- orthorhombic BaZn2Al4Ga (space group Immm): HSE06 (remark: doubtful: it includes the strain energy of another functional's geometry) ΔH_mix relative to BaZn2Al5 (Immm) and BaZn2Ga5 (Immm) 9.081 meV atom⁻¹